First-principles data

formula & space group & case & method & remark & result \\
\hline
HfZrTi3N5 & R3m & - & DFT-PBEsol & - & DOS within ~0.4 eV of E$_F$ 0.375 states/eV per atom \\
Mg2PdGa3 & P63/mmc & Al substituting for Ga, 1 in 18 & optPBE-vdW & - & DOS within ~0.4 eV of E$_F$ 0.278 states/eV per atom \\
Y$_5$Ir$_3$ & Cc & neutral Ir on the Y site (6-fold site), 32-site supercell & DFT-PBEsol & - & DOS within ~0.4 eV of E$_F$ 0.661 states/eV per atom \\
Mo$_6$PtAl & P-4m2 & neutral Al on the Pt site, 32-site supercell & HSEsol & - & DOS within ~0.4 eV of E$_F$ 0.521 states/eV per atom \\
HfTiN & C2/m & - & HISS & - & DOS within ~0.4 eV of E$_F$ 0.453 states/eV per atom \\
LiMn$_3$S$_4$F$_2$ & P-3m1 & Sn dopant on a Mn site (next to 3 F and 3 S), 1 out of 9 & DFT-r2SCAN & - & DOS within ~0.4 eV of E$_F$ 0.234 states/eV per atom; spin polarization around the Fermi energy 66.85 %; net spin magnetisation per cell 32.99 μB; largest local spin magnetic moment μ$_{spin}$ 4.403 μB \\
Rh$_3$In$_4$ & R-3m & - & DFT-HSE06 & - & DOS within ~0.4 eV of E$_F$ 0.390 states/eV per atom \\
L10 NiFe & P4/mmm & V substituting for Fe, 1 in 16 & DFT-r2SCAN & doubtful & DOS within ~0.4 eV of E$_F$ 0.601 states/eV per atom; spin polarization around the Fermi energy -50.28 %; net spin magnetisation per cell 50.81 μB; largest local spin magnetic moment μ$_{spin}$ 2.986 μB \\
Ru$_2$CoNi$_3$Al$_6$ & P3m1 & - & SOGGA & - & DOS within ~0.4 eV of E$_F$ 0.508 states/eV per atom \\
Sn$_3$GeSi$_{12}$ & Cm & In dopant on a Sn site (next to 3 Si and 1 Sn), 1 out of 9 & TASK & doubtful: the average over energy may be far from the value at the Fermi level itself, and can even change the other way & DOS within ~0.4 eV of E$_F$ 0.048 states/eV per atom \\
Rh$_5$GaS$_8$ & I-4m2 & neutral Rh vacancy (6-fold site), 28-site supercell & DFT-PBEsol & - & DOS within ~0.4 eV of E$_F$ 0.460 states/eV per atom \\
La$_8$P$_3$NTe$_4$ & R-3m & neutral La vacancy (next to 3 P and 3 Te), 32-site supercell & DFT-HSE06 & - & DOS within ~0.4 eV of E$_F$ 0.291 states/eV per atom \\